Computed values

InGaZnO4 quenched into the amorphous state at 3 K ps⁻¹, Zn atom (neighbours O at 1.92, 1.99 and 2.14 Å; H at 1.66 Å; nearest metal Ga at 2.94 Å; 1.66 Å from the defect) at an O vacancy holding two H (charge 0; as two H on metals; the missing O was bonded to 3 In and 1 Zn; nearest metals Zn at 1.9 Å, In at 2.2 Å, In at 2.2 Å, In at 2.3 Å and Ga at 3.1 Å)
functional: LAK ΔSCF on r2SCAN geometries
remark: not checked against measurements; a learned potential made the glass
E_B(Zn 2p) − ⟨E_B(Zn 2p, defect-free film)⟩: 0.18 eV